Calculated properties

Task: estimate the Boltzmann equation in PET-OMat, on a structure that the potential relaxed and DFT didn't result for Ba1 Cu1 O2 (P4/mmm) (temperature: 300).
Answer: ratio of coherences' conductivity κ$_C$ to total lattice thermal conductivity at 300 K (Boltzmann equation, machine-learned force field) 5.67 %, four-phonon scattering rate normalized to the total rate for heat-carrying phonons at 300 K (BTE with MLP force constants) 7.3 %, MFP below which phonons contribute 50% of κ$_{lat}$ at 300 K (ML potential, BTE) 10.6 nm, lattice thermal conductivity κ$_a$ at 300 K (Boltzmann transport, ML potential) 4.02 W m-1 K-1, κ$_L$ along b at 300 K (BTE, MLIP) 4.02 W m-1 K-1 and c-axis lattice thermal conductivity at 300 K from the Boltzmann transport equation with a machine-learned potential 2.70 W m-1 K-1

Task: estimate the Boltzmann equation in PET-MAD, on a structure that the potential relaxed and DFT didn't result for Bi1 In1 Se1 (Pnma) (temperature: 300).
Answer: ratio of coherences' conductivity κ$_C$ to total lattice thermal conductivity at 300 K (Boltzmann equation, machine-learned force field) 2.00 %, four-phonon scattering rate normalized to the total rate for heat-carrying phonons at 300 K (BTE with MLP force constants) 14.0 %, MFP below which phonons contribute 50% of κ$_{lat}$ at 300 K (ML potential, BTE) 40.1 nm, lattice thermal conductivity κ$_a$ at 300 K (Boltzmann transport, ML potential) 2.01 W m-1 K-1, κ$_L$ along b at 300 K (BTE, MLIP) 4.53 W m-1 K-1 and c-axis lattice thermal conductivity at 300 K from the Boltzmann transport equation with a machine-learned potential 1.04 W m-1 K-1

Q: What does Boltzmann equation in PET-MAD, on a structure that the potential relaxed and DFT didn't give for Mo1 Na4 O5 (P2$_1$/c) (temperature: 300)?
A: The ratio of coherences' conductivity κ$_C$ to total lattice thermal conductivity at 300 K (Boltzmann equation, machine-learned force field) is 30.73 %, the four-phonon scattering rate normalized to the total rate for heat-carrying phonons at 300 K (BTE with MLP force constants) is 8.6 %, the MFP below which phonons contribute 50% of κ$_{lat}$ at 300 K (ML potential, BTE) is 15.1 nm, the lattice thermal conductivity κ$_a$ at 300 K (Boltzmann transport, ML potential) is 1.62 W m-1 K-1, the κ$_L$ along b at 300 K (BTE, MLIP) is 1.92 W m-1 K-1 and the c-axis lattice thermal conductivity at 300 K from the Boltzmann transport equation with a machine-learned potential is 1.96 W m-1 K-1.

Task: estimate the Boltzmann equation in PET-OMat, on a structure that the potential relaxed and DFT didn't result for Ni7O10 (P2/m) (temperature: 300).
Answer: ratio of coherences' conductivity κ$_C$ to total lattice thermal conductivity at 300 K (Boltzmann equation, machine-learned force field) 3.76 %, four-phonon scattering rate normalized to the total rate for heat-carrying phonons at 300 K (BTE with MLP force constants) 3.5 %, MFP below which phonons contribute 50% of κ$_{lat}$ at 300 K (ML potential, BTE) 32.9 nm, lattice thermal conductivity κ$_a$ at 300 K (Boltzmann transport, ML potential) 7.65 W m-1 K-1, κ$_L$ along b at 300 K (BTE, MLIP) 25.56 W m-1 K-1 and c-axis lattice thermal conductivity at 300 K from the Boltzmann transport equation with a machine-learned potential 6.98 W m-1 K-1